Simulation summary

Compound; Symmetry; Theory; Result
Ba(SCN)Cl·H2O; Pnma; r2SCAN+rVV10; mean Bader basin volume (Cl) 31.8 Å³
K2WO4; C2/m; DFT (r2SCAN); "mean Bader basin volume (K) 19.8 Å³; mean Bader basin volume (W) 12.1 Å³; mean Bader basin volume (O) 19.0 Å³"
Cd2Cr2O7; P-1; r2SCAN+U; "mean Bader basin volume (Cd) 14.6 Å³; mean Bader basin volume (Cr) 7.4 Å³; mean Bader basin volume (O) 13.9 Å³"
Rb2PtSe2; Immm; r2SCAN+rVV10; "mean Bader basin volume (Rb) 27.2 Å³; mean Bader basin volume (Pt) 25.7 Å³; mean Bader basin volume (Se) 31.8 Å³"
Y2MgInN; P4/mmm; DFT (r2SCAN); "mean Bader basin volume (Y) 16.4 Å³; mean Bader basin volume (Mg) 6.8 Å³; mean Bader basin volume (In) 44.5 Å³; mean Bader basin volume (N) 18.1 Å³"
NiAu2ScO6; C2/c; r2SCAN+U; "mean Bader basin volume (Ni) 10.3 Å³; mean Bader basin volume (Au) 16.1 Å³; mean Bader basin volume (Sc) 8.6 Å³; mean Bader basin volume (O) 12.2 Å³"
CuV2Te4; Pm; DFT (r2SCAN); "mean Bader basin volume (Cu) 16.3 Å³; mean Bader basin volume (V) 11.9 Å³; mean Bader basin volume (Te) 33.8 Å³"
Ti5AgSb3; P6_3/mcm; DFT (r2SCAN); "mean Bader basin volume (Ti) 12.1 Å³; mean Bader basin volume (Ag) 19.8 Å³; mean Bader basin volume (Sb) 28.1 Å³"
Na3Pu3SnSe8; R-3m; r2SCAN+rVV10; "mean Bader basin volume (Na) 9.6 Å³; mean Bader basin volume (Pu) 21.4 Å³; mean Bader basin volume (Sn) 18.1 Å³; mean Bader basin volume (Se) 37.2 Å³"
Hf4NiCuP2; Pm; DFT (r2SCAN); "mean Bader basin volume (Hf) 14.4 Å³; mean Bader basin volume (Ni) 16.8 Å³; mean Bader basin volume (Cu) 16.9 Å³; mean Bader basin volume (P) 19.4 Å³"
BaPdNpS3; P2_1/m; DFT (r2SCAN); "mean Bader basin volume (Ba) 26.9 Å³; mean Bader basin volume (Pd) 18.5 Å³; mean Bader basin volume (Np) 19.8 Å³; mean Bader basin volume (S) 28.7 Å³"
BaSr2Ga2; P4/mbm; DFT (r2SCAN); "mean Bader basin volume (Ba) 43.0 Å³; mean Bader basin volume (Sr) 24.8 Å³; mean Bader basin volume (Ga) 43.7 Å³"
AgSbS2; P2/c; DFT (r2SCAN); "mean Bader basin volume (Ag) 19.8 Å³; mean Bader basin volume (Sb) 21.7 Å³; mean Bader basin volume (S) 24.0 Å³"
La4NiBi2; I4/mmm; r2SCAN+rVV10; "mean Bader basin volume (La) 26.4 Å³; mean Bader basin volume (Ni) 21.1 Å³; mean Bader basin volume (Bi) 50.7 Å³"
MnPt6In; Fm-3m; DFT (r2SCAN); "mean Bader basin volume (Mn) 10.0 Å³; mean Bader basin volume (Pt) 17.1 Å³; mean Bader basin volume (In) 12.3 Å³"
Ta7Ir; Pm-3; DFT (r2SCAN); "mean Bader basin volume (Ta) 16.8 Å³; mean Bader basin volume (Ir) 23.8 Å³"
KTlCuCl3; Cmcm; r2SCAN+rVV10; "mean Bader basin volume (K) 20.8 Å³; mean Bader basin volume (Tl) 27.9 Å³; mean Bader basin volume (Cu) 13.8 Å³; mean Bader basin volume (Cl) 29.5 Å³"
In2Sn3Br8; C2/m; r2SCAN+rVV10; "mean Bader basin volume (In) 31.1 Å³; mean Bader basin volume (Sn) 24.0 Å³; mean Bader basin volume (Br) 39.2 Å³"
Ti2WGe6; C222; DFT (r2SCAN); "mean Bader basin volume (Ti) 10.4 Å³; mean Bader basin volume (W) 16.9 Å³; mean Bader basin volume (Ge) 16.9 Å³"
Sc3FeSn3; C2/m; DFT (r2SCAN); "mean Bader basin volume (Sc) 13.1 Å³; mean Bader basin volume (Fe) 17.6 Å³; mean Bader basin volume (Sn) 32.4 Å³"
V4Mo3Al; P4/mmm; DFT (r2SCAN); "mean Bader basin volume (V) 11.3 Å³; mean Bader basin volume (Mo) 18.5 Å³; mean Bader basin volume (Al) 13.7 Å³"
V4Al5; C2/m; DFT (r2SCAN); "mean Bader basin volume (V) 14.3 Å³; mean Bader basin volume (Al) 15.1 Å³"
Tm3Os; Pnma; DFT (r2SCAN); "mean Bader basin volume (Tm) 21.1 Å³; mean Bader basin volume (Os) 36.6 Å³"
W3MoSe2S6; P-6m2; r2SCAN+rVV10; "mean Bader basin volume (W) 13.1 Å³; mean Bader basin volume (Mo) 12.5 Å³; mean Bader basin volume (Se) 22.8 Å³; mean Bader basin volume (S) 21.2 Å³"
C40 TaSi2; P6_222; DFT (r2SCAN); "mean Bader basin volume (Ta) 13.8 Å³; mean Bader basin volume (Si) 14.7 Å³"
EuNi2Ge2; I4/mmm; DFT (r2SCAN); "mean Bader basin volume (Eu) 18.4 Å³; mean Bader basin volume (Ni) 14.2 Å³; mean Bader basin volume (Ge) 18.8 Å³"
Hf2Ta2C3; C2/m; DFT (r2SCAN); "mean Bader basin volume (Hf) 13.8 Å³; mean Bader basin volume (Ta) 13.6 Å³; mean Bader basin volume (C) 12.5 Å³"
La3RuAg2; P2/m; DFT (r2SCAN); "mean Bader basin volume (La) 23.4 Å³; mean Bader basin volume (Ru) 27.6 Å³; mean Bader basin volume (Ag) 28.6 Å³"
Ca3La2Ag4; P-3m1; DFT (r2SCAN); "mean Bader basin volume (Ca) 16.6 Å³; mean Bader basin volume (La) 28.6 Å³; mean Bader basin volume (Ag) 35.9 Å³"
Y2Ir2Ag; Immm; DFT (r2SCAN); "mean Bader basin volume (Y) 15.1 Å³; mean Bader basin volume (Ir) 26.2 Å³; mean Bader basin volume (Ag) 21.1 Å³"
Na2TlNbBr8; P-1; r2SCAN+rVV10; "mean Bader basin volume (Na) 10.4 Å³; mean Bader basin volume (Tl) 31.3 Å³; mean Bader basin volume (Nb) 12.2 Å³; mean Bader basin volume (Br) 36.4 Å³"
Sc3InS6; R3; DFT (r2SCAN); "mean Bader basin volume (Sc) 10.2 Å³; mean Bader basin volume (In) 15.5 Å³; mean Bader basin volume (S) 28.1 Å³"